First-principles data

compound	symmetry	system	theory	remark	result
RbMg(CO3)F	P-62m	-	hybrid DFT (HSE06)	-	computed band gap 6.8 eV
SrAl2O4	P21	-	r²SCAN+rVV10	-	ρ_calc 3.60 g/cm3; energy above the lowest-energy combination of other phases -1 meV/atom; cohesive energy 6.33 eV/atom
CaTe₂O₅	P2₁/c, monoclinic	-	DFT (r2SCAN)	-	bulk modulus K 32 GPa
CaMgGeO₄	Pnma, orthorhombic	-	DFT (r2SCAN)	-	V/N 13 Å3/atom
RbSn	I4₁/acd, tetragonal	-	DFT (r2SCAN)	-	elastic shear modulus 8 GPa; Young's modulus E 20 GPa
LaZn₂PN₄	I-42m, tetragonal	(103)-oriented surface	r²SCAN+rVV10	-	surface energy per unit area 1.9 J/m²
Na2Te2O7	Imma	(110) surface	DFT (r2SCAN)	-	surface energy per unit area 1.0 J/m²
Hf₂ZrN₄	Pnma, orthorhombic	(001)-oriented surface	r²SCAN+rVV10	-	ionization potential 5.4 eV
Al₄GeO₈	C2/m, monoclinic	temperature: 300, mass of: Ge, mass: 47.9	Boltzmann equation in the hybrid HSE06, with Ge's mass set to 47.9	-	HSE06 Boltzmann-transport mean phonon thermal conductivity at room temperature with mass substitution on one element 28.83 W m⁻¹ K⁻¹; largest eigenvalue of the κl tensor at room temperature (Peierls–Boltzmann equation, HSE06, mass of one species rescaled) 44.12 W m⁻¹ K⁻¹; lattice thermal conductivity along the least conductive direction at room temperature (BTE, HSE06, atomic mass of one element changed) 17.53 W m⁻¹ K⁻¹; ratio of maximum to minimum directional lattice thermal conductivity at room temperature from the Boltzmann transport equation with HSE06 and a modified atomic mass for one element 2.52; average κL without isotope scattering at room temperature (HSE06 BTE, one element's mass modified) 29.11 W m⁻¹ K⁻¹; average phonon linewidth-to-frequency ratio at room temperature from the HSE06 Boltzmann transport equation with the mass of one element altered 0.82 %
Tl2Cu2SnTe4	Fmm2	(010) surface	r²SCAN+rVV10	may be polar	surface energy per unit area 0.5 J/m²
HfZn	Pm-3m, cubic	-	the Boltzmann equation for a metal (r²SCAN, scaled by Ziman's formula, with PBEsol's spin-orbit correction)	-	r2SCAN Ziman electron-phonon resistivity at 77 K, SOC-corrected where applicable 5.27 micro-ohm cm
Cd₂GeTe₄	I-4, tetragonal	-	r²SCAN+rVV10	-	ρ_calc 5.84 g/cm3; energy above the lowest-energy combination of other phases 5 meV/atom; cohesive energy 2.70 eV/atom
Ba₃Sr₃Bi₂N₂	P6₃/mmc, hexagonal	-	hybrid DFT (HSE06)	-	computed minimum direct band gap 1.31 eV
CuN₃	I4₁/amd, tetragonal	-	r²SCAN+rVV10	-	net magnetic moment μ 0.0 μB per atom
Sc₂TlS	R-3m, rhombohedral	-	DFT (r2SCAN)	-	elastic shear modulus 45 GPa; Young's modulus E 113 GPa
Sb₂OSeS	C2/m, monoclinic	-	hybrid DFT (HSE06)	-	computed band gap 1.6 eV